Calculated properties

## BeTiB [P-6m2], neutral Ti-on-Be antisite, 24-atom cell, from the pure elements
DFT (PBEsol) results
remark: doubtful: it includes the strain energy of another functional's geometry
formation energy: 2.94 eV